Relaxed structures from a DFT study of interstitial H near the interface of Al2O3 on 4H-SiC(0001)

They can include metastable forms and reference structures, such as a clean host or a free molecule. Learned potentials proposed many of the starting structures, and made any amorphous part.

A periodic cell (Al50C75H5O81Si75, charge -1), relaxed in r2SCAN:
286
Lattice="11.0974 0 0 -0.4268 11.0892 0 0.2194 0.2714 24.2736" pbc="T T T"
C 8.198 0.782 0.136
C 10.351 3.103 0.226
C 7.324 3.725 0.235
C 4.296 4.433 0.167
C 6.513 6.655 0.19
C 0.47 8.205 0.179
C 5.623 9.608 0.22
C 0.044 0.123 0.311
C 5.195 1.491 0.29
C 2.239 2.31 0.333
C 3.483 7.503 0.283
C 8.691 8.899 0.298
C 2.66 10.334 0.26
C 1.314 5.248 0.4
C 9.481 5.977 0.432
Si 6.508 0.251 0.799
Si 8.632 2.509 0.789
Si 5.61 3.243 0.83
Si 4.768 6.181 0.751
Si 6.913 8.391 0.814
Si 0.937 9.915 0.83
Si 3.493 0.959 0.863
Si 0.481 1.853 0.879
Si 7.747 5.44 0.886
Si 1.747 7.02 0.866
Si 9.018 10.676 0.892
Si 2.657 4.03 0.982
Si 9.944 7.698 0.985
Si 3.946 9.196 0.954
Si 10.728 4.744 1.067
C 6.483 0.29 2.731
C 8.62 2.515 2.731
C 5.614 3.256 2.744
C 4.76 6.215 2.706
C 6.923 8.422 2.738
C 3.484 1.04 2.768
C 0.51 1.809 2.783
C 2.633 4.017 2.837
C 7.748 5.465 2.784
C 1.775 6.974 2.78
C 9.908 7.7 2.847
C 3.928 9.18 2.825
C 0.911 9.926 2.759
C 9.024 10.656 2.787
C 10.736 4.743 2.897
Si 1.777 0.553 3.391
Si 9.888 1.297 3.393
Si 6.907 2.019 3.356
Si 3.921 2.763 3.401
Si 9.013 4.231 3.428
Si 6.033 4.984 3.378
Si 3.069 5.753 3.403
Si 8.183 7.196 3.407
Si 5.207 7.933 3.378
Si 2.203 8.701 3.406
Si 10.317 9.439 3.417
Si 7.322 10.153 3.387
Si 4.352 10.907 3.4
Si 0.929 3.509 3.458
Si 0.085 6.48 3.462
C 1.776 0.555 5.298
C 9.887 1.301 5.3
C 6.9 2.029 5.275
C 3.916 2.773 5.303
C 0.929 3.512 5.339
C 9.023 4.246 5.322
C 6.038 4.993 5.287
C 3.063 5.743 5.307
C 0.078 6.474 5.343
C 8.179 7.208 5.308
C 5.198 7.94 5.291
C 2.202 8.691 5.31
C 10.315 9.437 5.313
C 7.321 10.159 5.293
C 4.341 10.911 5.3
Si 6.472 0.305 5.91
Si 3.484 1.049 5.916
Si 0.499 1.783 5.929
Si 8.596 2.522 5.923
Si 5.626 3.267 5.908
Si 2.64 4.011 5.928
Si 10.737 4.744 5.944
Si 7.745 5.485 5.924
Si 4.769 6.227 5.926
Si 1.784 6.968 5.944
Si 9.886 7.711 5.932
Si 6.897 8.438 5.926
Si 3.917 9.181 5.917
Si 0.925 9.921 5.928
Si 9.028 10.663 5.918
C 6.463 0.306 7.802
C 3.482 1.055 7.806
C 0.499 1.784 7.82
C 8.591 2.527 7.819
C 5.628 3.277 7.805
C 2.636 4.012 7.822
C 10.735 4.745 7.832
C 7.753 5.495 7.813
C 4.767 6.231 7.822
C 1.78 6.962 7.836
C 9.885 7.715 7.816
C 6.891 8.444 7.821
C 3.91 9.185 7.821
C 0.927 9.916 7.82
C 9.026 10.666 7.809
Si 8.159 0.796 8.435
Si 5.194 1.55 8.42
Si 2.21 2.286 8.441
Si 10.303 3.011 8.437
Si 4.346 4.505 8.439
Si 8.597 8.94 8.446
Si 2.63 10.424 8.447
Si 10.741 11.143 8.436
Si 7.33 3.785 8.454
Si 1.349 5.235 8.459
Si 9.457 5.997 8.451
Si 6.477 6.717 8.461
Si 3.486 7.462 8.458
Si 0.493 8.191 8.459
Si 5.616 9.675 8.462
C 8.137 0.79 10.331
C 5.191 1.566 10.296
C 10.287 3 10.323
C 4.343 4.502 10.339
C 9.471 6.016 10.328
C 8.589 8.948 10.329
C 10.742 11.132 10.325
C 2.212 2.295 10.354
C 7.338 3.807 10.38
C 1.343 5.222 10.37
C 6.481 6.714 10.352
C 3.474 7.461 10.363
C 0.499 8.184 10.364
C 5.604 9.675 10.379
C 2.629 10.44 10.352
Si 0.491 1.777 10.906
Si 8.571 2.508 10.893
Si 5.633 3.279 10.923
Si 2.638 4.017 10.944
Si 10.703 4.74 10.949
Si 9.012 10.666 10.911
Si 6.424 0.32 10.98
Si 3.501 1.081 10.952
Si 7.8 5.552 11.041
Si 4.777 6.232 10.953
Si 1.768 6.938 10.971
Si 9.872 7.739 10.98
Si 6.887 8.435 11.005
Si 3.895 9.188 10.963
Si 0.929 9.91 10.958
H 0.523 1.728 12.383
H 4.74 6.197 12.447
O 10.583 4.682 12.533
O 6.21 0.423 12.621
O 3.631 1.177 12.628
O 8.44 2.416 12.553
O 5.613 3.201 12.6
O 2.787 4.036 12.626
O 1.852 6.899 12.639
O 9.752 7.917 12.639
O 6.911 8.294 12.604
O 3.775 9.291 12.618
O 0.936 9.753 12.608
O 9.076 10.739 12.551
O 8.013 5.709 12.681
Al 4.022 2.921 13.545
Al 4.276 10.883 13.511
Al 8.092 7.432 13.583
Al 6.901 2.308 13.713
Al 9.331 4.146 13.654
Al 2.081 8.542 13.653
Al 10.11 9.453 13.719
Al 9.547 1.074 13.75
Al 2.575 5.468 13.916
O 10.307 2.652 14.126
O 7.705 3.759 14.547
O 10.426 11.133 14.453
O 7.959 1.028 14.619
O 5.078 1.893 14.624
O 8.661 8.891 14.644
O 2.757 10.174 14.604
O 3.927 4.395 14.731
O 2.942 7.142 14.708
O 0.51 8.861 14.765
Al 1.07 10.999 14.816
O 1.959 1.654 14.9
O 1.259 4.605 14.911
Al 0.7 2.86 15.01
O 9.722 5.272 15.042
O 5.224 10.409 15.107
O 7.532 6.825 15.256
Al 7.827 5.121 15.689
Al 6.696 11.183 15.813
Al 0.124 5.559 15.917
Al 3.888 9.627 16.058
Al 4.714 1.436 16.28
Al 8.076 8.359 16.257
Al 4.412 4.429 16.427
O 1.026 6.93 16.547
Al 2.892 7.221 16.472
O 10.962 2.52 16.616
Al 0.425 8.648 16.593
O 0.596 10.671 16.626
O 6.199 4.389 16.705
O 6.376 1.396 16.871
O 4.558 8.061 16.853
O 2.334 8.931 16.869
O 7.421 10.047 16.948
O 9.715 8.378 17.047
O 3.53 11.123 16.998
O 4.051 2.819 17.189
O 3.251 5.592 17.23
O 8.731 5.034 17.265
Al 0.376 1.067 17.389
O 0.27 4.822 17.575
Al 6.814 2.955 17.661
Al 9.949 3.675 17.695
O 7.199 7.497 17.833
Al 2.009 10.55 17.807
O 8.49 2.626 17.974
O 1.906 1.194 18.252
Al 1.826 5.294 18.342
Al 8.348 6.276 18.408
Al 5.437 7.834 18.417
O 10.136 0.516 18.452
O 0.523 8.903 18.607
Al 3.274 2.215 18.684
Al 7.194 10.342 18.746
Al 9.931 8.537 18.816
O 5.637 9.581 19.019
H 9.829 10.834 19.023
O 2.294 3.694 19.123
O 10.409 3.003 19.31
O 6.098 3.374 19.317
O 9.729 6.9 19.315
O 2.491 10.121 19.412
O 7.417 0.867 19.546
Al 9.1 1.706 19.47
O 5.377 6.323 19.544
O 4.527 1.11 19.572
O 1.698 6.52 19.63
O 8.56 9.465 19.556
Al 1.919 8.403 19.742
O 8.021 5.302 19.82
O 3.769 8.16 19.77
Al 4.169 10.24 19.855
Al 6.357 4.972 20.05
Al 0.843 3.213 20.06
Al 5.924 1.966 20.434
O 1.335 1.799 20.891
Al 9.348 6.159 20.938
Al 4.366 7.017 20.956
O 9.689 1.079 21.103
O 0.634 4.487 21.181
O 10.503 9.693 21.205
O 4.385 2.708 21.5
Al 1.468 6.122 21.463
Al 8.676 9.235 21.459
Al 0.396 0.331 21.583
O 3.389 5.65 21.617
O 8.23 7.418 21.561
O 1.729 8.381 21.566
O 4.355 10.291 21.635
O 10.842 6.847 21.728
Al 2.861 1.625 21.839
O 7.24 2.295 21.771
O 5.705 7.884 21.776
O 6.41 5.09 21.859
O 7.285 10.314 21.931
O 1.823 11.06 22.002
O 9.213 4.657 22.057
Al 8.399 0.892 22.371
Al 6.865 6.801 22.511
Al 0.054 8.47 22.48
Al 5.713 9.556 22.532
Al 7.638 3.903 22.558
Al 3.917 4.176 22.585
Al 2.811 9.715 22.63
Al 10.868 4.314 22.753
O 2.604 2.854 23.13
O 11.027 0.603 23.208
O 1.231 5.384 23.242
O 3.663 8.185 23.151
O 9.345 9.039 23.169
H 5.411 1.756 23.467
H 9.753 6.314 23.619

A periodic cell (Al50C75H5O81Si75, charge +1), relaxed in r2SCAN:
286
Lattice="11.0974 0 0 -0.4268 11.0892 0 0.2194 0.2714 24.2736" pbc="T T T"
C 8.169 0.79 0.121
C 10.316 3.078 0.234
C 7.303 3.738 0.215
C 4.271 4.427 0.17
C 6.477 6.647 0.22
C 0.433 8.196 0.211
C 5.577 9.62 0.174
C 0.056 0.093 0.287
C 5.165 1.508 0.308
C 3.422 7.501 0.273
C 8.675 8.909 0.252
C 2.579 10.466 0.282
C 2.199 2.328 0.371
C 1.286 5.233 0.394
C 9.453 5.971 0.428
Si 6.475 0.257 0.805
Si 8.596 2.515 0.798
Si 5.598 3.261 0.844
Si 4.732 6.179 0.766
Si 6.886 8.392 0.786
Si 8.996 10.678 0.848
Si 0.449 1.838 0.894
Si 7.722 5.441 0.905
Si 1.7 7.009 0.881
Si 3.917 9.196 0.899
Si 0.865 9.891 0.883
Si 3.482 1.065 0.978
Si 2.63 4.046 1.004
Si 9.907 7.692 0.992
Si 10.698 4.736 1.071
C 6.463 0.29 2.721
C 8.593 2.515 2.727
C 5.596 3.262 2.748
C 4.73 6.218 2.703
C 6.903 8.432 2.707
C 9.021 10.663 2.747
C 3.466 1.052 2.821
C 0.486 1.8 2.783
C 2.613 4.018 2.848
C 7.727 5.465 2.789
C 1.746 6.964 2.781
C 9.876 7.701 2.842
C 3.885 9.197 2.771
C 0.908 9.92 2.773
C 10.711 4.737 2.894
Si 1.751 0.553 3.419
Si 9.863 1.297 3.396
Si 6.886 2.021 3.366
Si 3.908 2.782 3.436
Si 8.989 4.228 3.438
Si 6.013 4.989 3.389
Si 3.043 5.753 3.419
Si 8.155 7.197 3.409
Si 5.182 7.941 3.356
Si 2.182 8.687 3.414
Si 10.294 9.436 3.419
Si 7.313 10.156 3.374
Si 4.339 10.904 3.41
Si 0.906 3.506 3.467
Si 0.056 6.475 3.468
C 1.758 0.55 5.306
C 9.868 1.296 5.296
C 6.88 2.024 5.275
C 3.9 2.772 5.317
C 0.91 3.505 5.34
C 9.004 4.24 5.322
C 6.019 4.991 5.288
C 3.043 5.738 5.311
C 0.056 6.468 5.341
C 8.157 7.205 5.301
C 5.176 7.943 5.268
C 2.187 8.684 5.306
C 10.297 9.434 5.306
C 7.31 10.156 5.276
C 4.325 10.901 5.297
Si 6.46 0.299 5.913
Si 3.469 1.043 5.927
Si 0.479 1.778 5.939
Si 8.579 2.516 5.93
Si 5.612 3.265 5.921
Si 2.62 4.007 5.941
Si 7.727 5.482 5.928
Si 4.751 6.226 5.926
Si 1.764 6.961 5.949
Si 9.865 7.706 5.934
Si 6.878 8.437 5.92
Si 3.899 9.174 5.923
Si 0.909 9.914 5.934
Si 9.011 10.659 5.921
Si 10.718 4.737 5.95
C 6.451 0.295 7.801
C 3.469 1.043 7.81
C 0.484 1.775 7.823
C 8.577 2.517 7.819
C 5.617 3.269 7.809
C 2.621 4.002 7.826
C 10.721 4.735 7.832
C 7.739 5.487 7.812
C 4.754 6.224 7.816
C 1.763 6.951 7.834
C 9.869 7.707 7.813
C 6.875 8.436 7.811
C 3.895 9.174 7.819
C 0.913 9.905 7.819
C 9.011 10.658 7.808
Si 8.146 0.788 8.441
Si 5.182 1.539 8.425
Si 2.197 2.274 8.447
Si 10.289 3.001 8.441
Si 4.333 4.496 8.442
Si 8.581 8.932 8.445
Si 10.727 11.132 8.439
Si 7.318 3.777 8.458
Si 1.334 5.224 8.461
Si 9.444 5.987 8.451
Si 6.464 6.709 8.461
Si 3.471 7.449 8.457
Si 0.478 8.18 8.459
Si 5.602 9.662 8.461
Si 2.615 10.412 8.453
C 8.126 0.78 10.341
C 5.183 1.551 10.299
C 10.277 2.987 10.325
C 4.334 4.488 10.339
C 9.462 6.001 10.326
C 8.577 8.937 10.326
C 10.731 11.119 10.325
C 2.203 2.278 10.36
C 7.33 3.795 10.377
C 1.333 5.205 10.367
C 6.471 6.702 10.352
C 3.461 7.442 10.357
C 0.488 8.17 10.361
C 5.591 9.655 10.372
C 2.615 10.423 10.361
Si 0.48 1.763 10.908
Si 8.562 2.501 10.9
Si 5.629 3.267 10.92
Si 2.63 4.001 10.943
Si 9.003 10.654 10.912
Si 6.412 0.296 10.98
Si 3.494 1.065 10.956
Si 10.697 4.727 10.951
Si 7.792 5.538 11.041
Si 4.767 6.218 10.953
Si 1.756 6.919 10.964
Si 9.861 7.723 10.969
Si 6.877 8.421 11.006
Si 3.882 9.162 10.956
Si 0.912 9.892 10.961
H 0.508 1.712 12.386
H 4.727 6.188 12.447
O 10.595 4.662 12.538
O 6.194 0.358 12.618
O 3.639 1.151 12.639
O 8.446 2.437 12.568
O 5.619 3.194 12.596
O 2.779 4.01 12.628
O 1.834 6.871 12.633
O 9.749 7.899 12.628
O 6.911 8.284 12.607
O 3.757 9.249 12.614
O 0.898 9.722 12.62
O 9.089 10.734 12.553
O 8.013 5.692 12.679
Al 4.031 2.907 13.545
Al 4.259 10.83 13.464
Al 8.111 7.419 13.56
Al 9.56 1.056 13.75
Al 6.905 2.351 13.745
Al 9.35 4.11 13.652
Al 2.032 8.483 13.659
Al 10.141 9.441 13.693
Al 2.558 5.421 13.907
O 10.323 2.625 14.154
O 10.453 11.121 14.461
O 7.964 1.029 14.617
O 5.136 1.949 14.637
O 7.734 3.761 14.593
O 8.688 8.906 14.627
O 2.732 10.123 14.601
O 3.938 4.396 14.719
O 2.89 7.078 14.718
O 0.478 8.773 14.773
Al 1.098 11.018 14.812
O 2.029 1.648 14.88
Al 0.723 2.795 15.034
O 1.277 4.54 14.954
O 9.759 5.229 15.055
O 5.158 10.468 15.137
O 7.617 6.815 15.246
Al 7.94 5.129 15.719
Al 6.69 11.18 15.785
Al 0.141 5.473 15.961
Al 3.848 9.59 16.04
Al 4.726 1.353 16.23
Al 8.138 8.373 16.224
Al 4.441 4.39 16.398
Al 2.864 7.135 16.47
O 10.992 2.387 16.648
O 0.986 6.863 16.623
Al 0.362 8.569 16.58
O 0.633 10.673 16.607
O 6.217 4.371 16.758
O 4.549 7.986 16.807
O 2.329 8.841 16.836
O 6.376 1.369 16.902
O 7.366 10.011 16.907
O 3.456 11.095 17.022
O 4.019 2.763 17.111
O 9.707 8.462 17.145
O 8.864 5.039 17.321
O 3.255 5.519 17.27
Al 0.143 0.862 17.431
O 0.331 4.701 17.633
Al 6.846 2.938 17.678
O 7.292 7.437 17.722
Al 10.024 3.568 17.752
Al 1.955 10.333 17.804
O 8.526 2.594 18.055
Al 5.626 7.762 18.205
Al 1.856 5.198 18.398
Al 8.621 6.443 18.366
O 1.844 1.045 18.456
O 9.657 11.243 18.533
Al 3.35 2.189 18.609
O 0.587 9.046 18.601
Al 7.105 10.303 18.686
O 5.525 9.472 18.881
Al 9.896 9.028 18.977
O 2.339 3.548 19.204
O 10.587 2.667 19.275
O 6.14 3.443 19.347
H 1.711 0.847 19.429
Al 9.134 1.471 19.402
O 9.816 7.21 19.412
O 2.652 10.039 19.372
O 4.589 1.182 19.474
O 5.346 6.451 19.515
O 7.354 0.808 19.555
O 8.186 9.294 19.601
O 1.682 6.443 19.688
Al 4.294 10.45 19.678
O 8.115 5.49 19.775
Al 1.768 8.404 19.845
Al 6.453 5.102 19.949
Al 0.946 2.929 20.153
Al 5.927 2.032 20.456
O 3.39 8.149 20.578
O 1.502 1.348 20.949
Al 9.419 6.276 20.93
O 10.205 9.703 20.915
Al 4.42 6.901 21.066
O 9.596 1.155 21.201
O 0.658 4.229 21.226
Al 8.515 9.185 21.403
O 4.513 10.332 21.435
Al 11.103 0.245 21.511
Al 1.508 5.84 21.456
O 1.361 9.069 21.525
O 4.401 2.551 21.588
O 3.411 5.475 21.596
O 11.011 6.847 21.735
O 8.281 7.4 21.714
O 7.195 2.341 21.79
O 6.428 5.142 21.784
O 5.729 7.884 21.846
O 9.235 4.698 22.024
Al 3.022 9.332 22.047
O 7.268 10.36 21.959
Al 2.973 1.439 22.136
Al 8.242 0.944 22.393
Al 7.644 3.959 22.529
Al 5.755 9.6 22.488
Al 3.931 4.068 22.617
Al 6.878 6.786 22.57
Al 0.002 8.499 22.554
Al 10.823 4.247 22.777
O 2.748 10.957 23.021
O 0.438 0.436 23.131
O 3.51 8.023 23.111
O 9.387 9.176 23.103
O 2.573 2.824 23.157
O 1.225 5.285 23.238
H 5.362 1.772 23.488
H 9.719 6.294 23.614

A periodic cell (Al50C75H5O81Si75, charge -1), relaxed in r2SCAN:
286
Lattice="11.0974 0 0 -0.4268 11.0892 0 0.2194 0.2714 24.2736" pbc="T T T"
C 8.165 0.79 0.116
C 10.302 3.073 0.218
C 7.302 3.74 0.205
C 4.276 4.438 0.169
C 6.476 6.661 0.203
C 0.425 8.226 0.185
C 8.671 8.912 0.243
C 5.594 9.642 0.221
C 0.045 0.095 0.279
C 5.167 1.517 0.321
C 3.468 7.556 0.281
C 2.578 10.488 0.295
C 2.206 2.34 0.366
C 1.275 5.218 0.362
C 9.451 5.978 0.413
Si 4.741 6.192 0.749
Si 6.482 0.266 0.81
Si 8.593 2.513 0.78
Si 5.598 3.271 0.837
Si 1.707 7.02 0.761
Si 6.887 8.408 0.783
Si 8.99 10.681 0.84
Si 0.446 1.844 0.866
Si 7.722 5.45 0.88
Si 3.925 9.236 0.923
Si 0.862 9.904 0.871
Si 3.48 1.081 0.982
Si 2.631 4.058 0.989
Si 10.692 4.735 1.037
Si 9.908 7.703 0.964
C 6.464 0.306 2.734
C 8.591 2.523 2.721
C 5.597 3.273 2.748
C 4.732 6.231 2.696
C 1.756 6.973 2.72
C 6.905 8.438 2.712
C 9.016 10.669 2.747
C 3.467 1.066 2.829
C 0.485 1.807 2.768
C 2.614 4.027 2.839
C 7.725 5.474 2.775
C 9.878 7.709 2.825
C 3.888 9.222 2.795
C 0.906 9.93 2.768
C 10.709 4.743 2.872
Si 5.181 7.955 3.35
Si 1.749 0.562 3.408
Si 9.863 1.306 3.381
Si 6.886 2.034 3.363
Si 3.906 2.796 3.429
Si 0.904 3.515 3.446
Si 8.989 4.238 3.419
Si 6.012 5.001 3.376
Si 3.04 5.767 3.39
Si 0.066 6.483 3.427
Si 8.158 7.205 3.393
Si 2.182 8.692 3.389
Si 10.293 9.443 3.403
Si 7.31 10.165 3.369
Si 4.34 10.922 3.417
C 1.754 0.56 5.301
C 9.865 1.306 5.287
C 6.877 2.038 5.275
C 3.897 2.785 5.314
C 0.907 3.514 5.326
C 9.001 4.251 5.31
C 6.015 5.003 5.28
C 3.039 5.75 5.294
C 0.058 6.478 5.315
C 8.156 7.213 5.291
C 5.173 7.953 5.265
C 2.182 8.69 5.292
C 10.293 9.443 5.295
C 7.305 10.167 5.275
C 4.322 10.916 5.304
Si 6.456 0.312 5.909
Si 3.464 1.056 5.921
Si 0.475 1.789 5.928
Si 8.576 2.529 5.919
Si 5.608 3.278 5.914
Si 2.616 4.02 5.927
Si 10.716 4.749 5.93
Si 7.724 5.491 5.915
Si 4.745 6.236 5.914
Si 1.761 6.97 5.932
Si 9.865 7.713 5.913
Si 6.875 8.445 5.909
Si 3.893 9.184 5.911
Si 0.905 9.922 5.92
Si 9.008 10.669 5.91
C 6.445 0.307 7.796
C 3.461 1.055 7.806
C 0.478 1.787 7.814
C 8.571 2.529 7.811
C 5.609 3.281 7.804
C 2.614 4.014 7.816
C 10.716 4.747 7.817
C 7.732 5.496 7.8
C 4.745 6.234 7.808
C 1.758 6.96 7.82
C 9.863 7.715 7.795
C 6.87 8.445 7.8
C 3.887 9.184 7.81
C 0.907 9.914 7.807
C 9.005 10.669 7.797
Si 8.139 0.799 8.433
Si 5.175 1.551 8.421
Si 2.19 2.287 8.442
Si 10.282 3.013 8.431
Si 4.324 4.507 8.437
Si 9.437 5.997 8.437
Si 6.456 6.719 8.449
Si 3.463 7.46 8.449
Si 0.472 8.187 8.442
Si 8.576 8.941 8.431
Si 2.608 10.423 8.445
Si 10.721 11.142 8.429
Si 7.31 3.787 8.451
Si 1.327 5.235 8.453
Si 5.595 9.673 8.451
C 8.116 0.793 10.328
C 5.172 1.563 10.293
C 10.267 2.998 10.314
C 4.322 4.5 10.335
C 9.452 6.011 10.31
C 6.461 6.713 10.336
C 3.451 7.454 10.349
C 0.477 8.173 10.337
C 8.569 8.947 10.309
C 10.723 11.127 10.315
C 2.194 2.292 10.354
C 7.316 3.806 10.37
C 1.324 5.216 10.36
C 5.583 9.667 10.357
C 2.605 10.433 10.351
Si 0.47 1.773 10.901
Si 8.55 2.512 10.895
Si 5.614 3.277 10.925
Si 2.619 4.015 10.949
Si 10.685 4.738 10.94
Si 4.759 6.231 10.946
Si 0.902 9.891 10.948
Si 8.991 10.665 10.903
Si 6.401 0.307 10.974
Si 3.483 1.074 10.954
Si 7.781 5.551 11.029
Si 1.745 6.932 10.963
Si 9.852 7.733 10.956
Si 6.869 8.433 10.991
Si 3.876 9.176 10.953
H 0.497 1.728 12.376
H 4.729 6.205 12.437
O 10.575 4.676 12.524
O 9.057 10.744 12.537
O 6.178 0.368 12.605
O 3.624 1.161 12.631
O 8.427 2.446 12.556
O 5.594 3.203 12.598
O 2.764 4.028 12.632
O 1.816 6.885 12.626
O 9.738 7.907 12.609
O 6.904 8.296 12.589
O 3.767 9.267 12.602
O 0.878 9.69 12.59
O 7.996 5.712 12.66
Al 4.247 10.834 13.473
Al 3.993 2.906 13.569
Al 8.103 7.437 13.554
Al 9.553 1.062 13.745
Al 6.892 2.364 13.747
Al 9.348 4.126 13.661
Al 1.977 8.49 13.684
Al 10.152 9.447 13.691
Al 2.533 5.428 13.942
O 10.314 2.636 14.133
O 10.477 11.14 14.389
O 7.95 1.034 14.6
O 5.123 1.944 14.632
O 7.724 3.778 14.579
O 8.679 8.921 14.608
O 2.698 10.149 14.577
O 3.917 4.399 14.739
O 2.853 7.089 14.726
O 0.445 8.766 14.769
O 2.026 1.712 14.855
Al 1.089 11.082 14.863
O 1.244 4.568 14.966
O 9.75 5.247 15.044
Al 0.69 2.822 15.062
O 5.155 10.439 15.105
O 7.605 6.825 15.221
Al 7.923 5.142 15.724
Al 6.668 11.181 15.769
Al 0.113 5.504 15.997
Al 3.815 9.616 16.043
Al 8.131 8.391 16.216
Al 4.724 1.408 16.256
Al 4.418 4.415 16.434
Al 2.811 7.173 16.489
O 10.947 2.408 16.637
O 0.949 6.908 16.619
Al 0.347 8.633 16.609
O 0.567 10.699 16.596
O 6.217 4.386 16.754
O 4.513 8.004 16.796
O 2.294 8.898 16.822
O 6.389 1.39 16.881
O 7.347 10.017 16.887
O 3.456 11.132 16.973
O 4.031 2.794 17.143
O 9.68 8.471 17.14
O 8.872 5.062 17.305
O 3.223 5.548 17.273
Al 0.219 0.958 17.57
Al 6.84 2.949 17.698
O 0.329 4.724 17.656
O 7.273 7.442 17.683
Al 10.028 3.577 17.773
Al 1.913 10.465 17.819
O 8.519 2.629 18.097
Al 5.612 7.778 18.177
O 1.841 1.107 18.349
Al 8.607 6.468 18.352
Al 1.857 5.197 18.462
O 9.633 11.232 18.526
Al 3.26 2.129 18.595
O 0.554 9.071 18.595
Al 7.099 10.308 18.675
O 5.519 9.479 18.857
Al 9.874 9.058 18.994
O 10.626 2.615 19.247
O 2.36 3.567 19.206
O 2.681 10.007 19.299
O 4.588 1.172 19.445
Al 9.138 1.452 19.411
O 6.138 3.435 19.351
O 5.337 6.439 19.445
O 9.791 7.22 19.401
O 7.35 0.804 19.544
O 8.144 9.277 19.594
O 8.089 5.496 19.745
O 1.693 6.494 19.688
Al 4.287 10.446 19.677
Al 1.772 8.44 19.816
Al 6.432 5.092 19.941
Al 0.995 2.881 20.149
Al 5.909 2.008 20.446
O 3.394 8.192 20.583
Al 9.385 6.269 20.914
O 10.146 9.674 20.905
O 1.51 1.38 21.03
Al 4.384 6.871 20.967
O 9.598 1.107 21.196
O 0.667 4.249 21.172
Al 8.463 9.162 21.408
O 4.484 10.356 21.434
O 3.554 5.385 21.511
O 1.313 9.252 21.462
Al 10.738 11.299 21.471
O 4.437 2.51 21.596
Al 1.512 5.964 21.553
O 8.236 7.377 21.701
O 7.196 2.3 21.786
O 6.448 5.096 21.775
O 10.893 6.836 21.751
O 5.704 7.815 21.779
O 9.224 4.651 21.995
Al 2.978 9.357 22.018
O 7.192 10.301 21.988
Al 2.981 1.436 22.117
Al 8.227 0.881 22.372
H 2.092 7.196 22.387
Al 7.651 3.917 22.508
Al 6.843 6.75 22.541
Al 0.016 8.485 22.499
Al 5.633 9.51 22.539
Al 3.984 4.049 22.586
Al 10.827 4.192 22.709
O 0.366 0.391 23.129
O 9.359 9.153 23.099
O 2.735 10.982 23.053
O 2.636 2.814 23.171
O 1.208 5.144 23.247
O 3.826 8.406 23.209
H 5.36 1.769 23.501
H 9.727 6.294 23.599
